Computed values

PBEsol, Reuss's bound at 300 K predicts that Co4HfSc in F-43m has a Reuss-averaged bulk modulus at 300 K (PBEsol) of 191.8 GPa.
r2SCAN predicts that Mg2Ti2WN5 in P63/mmc has a second-largest principal plasma energy ħω_p as a fraction of the largest of 1, a total solar absorptance of a smooth, flat surface of 65 %, a visible light transmittance of a film 10 nm thick of 58 %, a −ε1/ε2 at 633 nm of 0.00, an optical reflectivity at a wavelength of 633 nm of 29 % and a reflectance contrast between polarisations at 633 nm of 1 points.
HSEsol gives IrSiTe in P21/c a net magnetic moment μ of 0.0 μB per atom.
r2SCAN+rVV10 predicts that AsCuLiP3 in P21 (temperature: 300) has a phonon thermal conductivity κph in the direction where it is highest, from the Boltzmann equation with r2SCAN at 300 K of 5.21 W m⁻¹ K⁻¹, an average lattice thermal conductivity κL at 300 K without isotope scattering (Boltzmann transport equation, r2SCAN) of 4.24 W m⁻¹ K⁻¹, a fractional four-phonon contribution to the inverse lifetime of heat-carrying phonons at 300 K from Boltzmann transport theory at the r2SCAN level of 5.2 %, a mean free path above which phonons carry half of the heat at 300 K (Boltzmann transport, r²SCAN) of 64.9 nm, a lattice thermal conductivity along the a axis at 300 K from the Boltzmann transport equation with r2SCAN of 3.00 W m⁻¹ K⁻¹ and a lattice contribution to the thermal conductivity along b at 300 K (Boltzmann transport, r2SCAN meta-GGA) of 4.57 W m⁻¹ K⁻¹.
r2SCAN+rVV10 predicts that the (105) Au2Cd2Cs surface in I4/mmm has a work function of 3.0 eV.
r2SCAN gives Al2BaPd2 in P4/nmm a second-largest principal plasma energy ħω_p as a fraction of the largest of 1, a total solar absorptance of a smooth, flat surface of 30 %, a visible light transmittance of a film 10 nm thick of 40 %, a −ε1/ε2 at 633 nm of 1.02, an optical reflectivity at a wavelength of 633 nm of 69 % and a reflectance contrast between polarisations at 633 nm of 12 points.
r2SCAN gives BaPbSi2O6 in Cmcm a B0 of 68 GPa.
PBEsol predicts that BNSc3 in R-3m has a B0 of 109 GPa.
r2SCAN+DMFT at 600 K with J = 1.3 eV, no U on the anions and a fixed double counting predicts that CuMn2Te3 in Imm2 (j: 1.3, double counting: fixed, bands: r2scan, kelvin: 600, wavelength: 5000) has a band gap in the paramagnetic state (DMFT optics) of 0.0 eV, a reflectance at a wavelength of 5000 nm from dynamical mean-field theory of 79 %, an optical absorption coefficient α at λ = 5000 nm (DMFT) of 19.9 per μm, a conductivity spectral weight from 0 to 0.5 eV in DMFT, normalised to its band-theory value of 79 %, an α_sol (flat metal surface, DMFT) of 72 % and a T_vis of a 10 nm metal film from DMFT of 61 %.
r2SCAN predicts that SrLaOs2Ir2Si4 in C222 has a crystal density of 10.24 g/cm^3, an energy above the convex hull of competing phases of 5 meV/atom, a cohesion energy of 6.33 eV atom⁻¹ and a DOS(EF) of 0.36 per eV per atom.
HSE06 predicts that Cu3O6W in Pa-3 has a net magnetic moment μ of 0.0 μB per atom.
r2SCAN gives anatase TiO2 in I41/amd a static dielectric constant κ of 47. Experiment gives it a static permittivity of 31 (anatase, 298 K, at 1 MHz).
r2SCAN with independent particles and HSE06's gap, at 589 nm predicts that Cl2Mo2O5 in Cmc21 has a birefringence Δn at 589 nm for a photon energy below the direct gap of 0.420 and a sub-direct-gap refractive index n(589 nm) of 2.33.
r2SCAN+U gives ErCuO2 in R-3m a V/N of 15 Å3/atom.
HSE06 predicts that arsenopyrite-type AsOsS has a calculated minimum direct band gap of 2.22 eV, a calculated band-gap energy (incl. SOC) of 1.75 eV, a crystal density of 10.20 g/cm^3 and an energy above the convex hull of competing phases of -31 meV/atom. Measurements on AsOsS (P21/c) find a band gap of 1.3 eV and a density of 10.03 g/cm³ (arsenopyrite type, 298 K, X-ray density).
HSE06 gives Ba2Li3N4Nb in Cc a calculated band gap of 3.3 eV.
PBEsol gives IrZn5 in P3m1 a V/N of 14 Å3/atom.
r2SCAN+DMFT at 600 K with a fixed double counting, paramagnetic, with an assumed rate for phonons predicts that iron telluride in Cmme (double counting: fixed, bands: r2scan, kelvin: 600) has a ρ_DMFT(600 K) of 503 μΩ-cm.
MPB, on r2SCAN with the gap of HSE06 gives beta-zinc molybdate a minimum waveguide pitch (two guides, λ = 633 nm) of 716 nm.
r2SCAN gives the (001) AgBaLiSiTe4 surface in I-4 a surface formation energy of 0.3 J m⁻².
r2SCAN predicts that Al2Pd3Zn in Pmma has a V/N of 14 Å3/atom.
HSE06 predicts that Ga2N2Yb in P63/mmc has a calculated minimum direct band gap of 0.85 eV and a calculated band-gap energy (incl. SOC) of 0.41 eV.
r2SCAN predicts that B15BeCrDy4Mn3 in Pm has a crystal density of 7.29 g/cm^3, an energy above the convex hull of competing phases of 18 meV/atom and a DOS(EF) of 0.23 per eV per atom.
Boltzmann equation in PET-OMat, on a structure that the potential relaxed and DFT didn't gives RbNd2AuO5 in P4/mbm (temperature: 300) a κC/(κP + κC) at 300 K (phonon BTE, ML potential) of 19.31 %, a fraction of the scattering of heat-carrying phonons arising from four-phonon (4ph) processes at 300 K in a Boltzmann transport calculation with a machine learning interatomic potential (MLIP) of 12.9 %, a phonon mean-free-path at a normalised accumulated thermal conductivity of 0.5 at 300 K (Peierls–Boltzmann equation, ML interatomic potential) of 6.0 nm, a MLIP lattice thermal conductivity in the a direction at 300 K from the phonon BTE of 1.83 W m⁻¹ K⁻¹, a lattice thermal conductivity κb at 300 K from BTE calculations with an ML potential of 1.83 W m⁻¹ K⁻¹ and a lattice contribution to the c-axis thermal conductivity at 300 K from Boltzmann transport theory with a machine learning potential (MLP) of 2.96 W m⁻¹ K⁻¹.
r2SCAN predicts that Cu3Se2Te in Imm2 has a V/N of 21 Å3/atom.
r2SCAN+rVV10 predicts that the (010) HfPbS3 surface in Cmcm has an ionization potential of 4.9 eV.
r2SCAN+rVV10 gives Ca5Li2S8Si4 in P-3m1 a crystal density of 2.39 g/cm^3, an energy above the convex hull of competing phases of 56 meV/atom and a cohesion energy of 4.70 eV atom⁻¹.
r2SCAN predicts that the (110) AlMo2Tc3W surface in P4/nmm has a surface formation energy of 2.8 J m⁻².
r2SCAN+U predicts that AlCu3O6Sc2 in P63/mcm has a net magnetic moment μ of 0.0 μB per atom.
r2SCAN gives Mg2N4SiTh in P3121 a crystal density of 5.86 g/cm^3, an energy above the convex hull of competing phases of 134 meV/atom and a cohesion energy of 5.43 eV atom⁻¹.
r2SCAN gives B12He in R-3m a V/N of 7 Å3/atom.
r2SCAN+U gives iron(III) niobate in Pbcn a lowest optic-mode frequency ω_opt,min of 90 cm-1.